First-principles data

Q: What does PBE give for hafnium silicate (C2/m)?
A: The lowest optical phonon at the zone centre (negative if imaginary) is -109.7 cm⁻¹.

Q: What does MACE-MPA-0 (machine-learned potential) give for Ru4GeSi3 (R3)?
A: The lowest optical phonon at the zone centre (negative if imaginary) is 118.9 cm⁻¹.

Q: What does vdW-DF2 give for WMoO2S2 (P-6m2)?
A: The lowest optical phonon at the zone centre (negative if imaginary) is 16.83 cm⁻¹.

Q: What does r2SCAN give for open-framework silicon (Si24) (Cmcm)?
A: The lowest optical phonon at the zone centre (negative if imaginary) is 58.83 cm⁻¹.

Q: What does PBE give for WMoN2 (P-3m1)?
A: The lowest optical phonon at the zone centre (negative if imaginary) is 132.3 cm⁻¹.

Q: What does PBEsol give for YGaN2 (P3m1) (-2.4% isotropic strain within the (0001) plane)?
A: The lowest optical phonon at the zone centre (negative if imaginary) is 109.1 cm⁻¹ and the mean electronic relative permittivity is 7.187.

Q: What does r2SCAN give for CsK (Pm-3m) (-2% isotropic strain within the (001) plane)?
A: The lowest optical phonon at the zone centre (negative if imaginary) is 51.89 cm⁻¹.

Task: estimate the PBEsol result for NaScZn4As4 (P2/m).
Answer: lowest optical phonon at the zone centre (negative if imaginary) 60.43 cm⁻¹

Task: estimate the PBEsol result for layered lithium cobalt oxide (R-3m).
Answer: lowest optical phonon at the zone centre (negative if imaginary) 247.2 cm⁻¹

Task: estimate the PBEsol result for MgCdF4 (Cmmm) (remark: doubtful).
Answer: lowest optical phonon at the zone centre (negative if imaginary) 22.72 cm⁻¹

Task: estimate the PET-OMAD-S (machine-learned potential) result for ScInO3 (R3c) (ε_biax = -4.5% in the (0001) plane, all other strains zero).
Answer: lowest optical phonon at the zone centre (negative if imaginary) 144.7 cm⁻¹

Q: What does EAM (force field) give for Fe2PtPd (Pmm2)?
A: The lowest optical phonon at the zone centre (negative if imaginary) is 72.24 cm⁻¹.

Task: estimate the PBE result for GaAlAs2 (P3m1) (+1.2% isotropic strain within the (0001) plane).
Answer: lowest optical phonon at the zone centre (negative if imaginary) 49.27 cm⁻¹

Task: estimate the PBEsol+D3 result for sodium lutetium sulfide (R-3m) (+1.2% [1-100]/[11-20] shear strain).
Answer: lowest optical phonon at the zone centre (negative if imaginary) 141.2 cm⁻¹

Q: What does SevenNet-0 (machine-learned potential) give for ScNbO4 (Cmmm)?
A: The lowest optical phonon at the zone centre (negative if imaginary) is -88.99 cm⁻¹.

Q: What does MEAM (force field) give for MnFe2Ni (P3m1)?
A: The lowest optical phonon at the zone centre (negative if imaginary) is 85.26 cm⁻¹.

Q: What does PET-OMat-S (machine-learned potential) give for In2Ga2SbAs2P (Pmm2)?
A: The lowest optical phonon at the zone centre (negative if imaginary) is 49.85 cm⁻¹.

Q: What does BLYP+D3 give for InAl2Bi3 (P3m1)?
A: The lowest optical phonon at the zone centre (negative if imaginary) is 26.01 cm⁻¹.

Task: estimate the PBEsol result for Pb2MoO5 (C2/m).
Answer: lowest optical phonon at the zone centre (negative if imaginary) 27.25 cm⁻¹, mean electronic relative permittivity 4.774 and long-wavelength refractive index (mean over directions) 2.185
Experiment gives it a refractive index of 2.226 (mean index).

Q: What does PBE give for InGaAl2N4 (P-4m2)?
A: The lowest optical phonon at the zone centre (negative if imaginary) is 116.5 cm⁻¹.

Q: What does PET-MAD-S 1.6 (machine-learned potential) give for gallium phosphide (+3% [110]/[001] shear strain)?
A: The lowest optical phonon at the zone centre (negative if imaginary) is 344.3 cm⁻¹.

Task: estimate the SCAN result for full-Heusler Li2NaSb (remark: doubtful).
Answer: lowest optical phonon at the zone centre (negative if imaginary) 155.8 cm⁻¹

Task: estimate the LDA result for CdZnO2 (P3m1).
Answer: lowest optical phonon at the zone centre (negative if imaginary) 60.94 cm⁻¹

Q: What does MACE-MPA-0 (machine-learned potential) give for GaScN2 (P3m1)?
A: The lowest optical phonon at the zone centre (negative if imaginary) is 119.5 cm⁻¹.

Task: estimate the rVV10 result for InHgB2C2 (P-3m1).
Answer: lowest optical phonon at the zone centre (negative if imaginary) -88.78 cm⁻¹

Q: What does PBE give for Y2InGaO6 (P-6m2)?
A: The lowest optical phonon at the zone centre (negative if imaginary) is 33.81 cm⁻¹.

Task: estimate the r2SCAN result for elpasolite CLLC (+2.25% [001]/[110] shear strain).
Answer: lowest optical phonon at the zone centre (negative if imaginary) 21.93 cm⁻¹, mean electronic relative permittivity 2.777 and long-wavelength refractive index (mean over directions) 1.666

Q: What does r2SCAN give for BiCuSeO (P4/nmm) (at 10 GPa)?
A: The lowest optical phonon at the zone centre (negative if imaginary) is 60.93 cm⁻¹.

Q: What does PBEsol give for rhombohedral yttrium oxyfluoride (R-3m)?
A: The lowest optical phonon at the zone centre (negative if imaginary) is 135.7 cm⁻¹, the mean electronic relative permittivity is 3.479, the long-wavelength refractive index (mean over directions) is 1.865 and the birefringence (extraordinary less ordinary index) is -0.070.
Experiment gives YOF (orthorhombic) a refractive index of 1.76 (at 589 nm).

Task: estimate the r2SCAN result for Al2PAs (R3m).
Answer: lowest optical phonon at the zone centre (negative if imaginary) 96.12 cm⁻¹

Q: What does GFN1-xTB (tight binding) give for WMoS4 (P-6m2) (ε_biax = +2% in the (0001) plane, all other strains zero) (remark: doubtful: it relaxed to a cell whose proportions differ from the given one's by over 8%)?
A: The lowest optical phonon at the zone centre (negative if imaginary) is 20.67 cm⁻¹.

Task: estimate the MACE-MPA-0 (machine-learned potential) result for ScGaAl2N4 (Pm).
Answer: lowest optical phonon at the zone centre (negative if imaginary) 153.3 cm⁻¹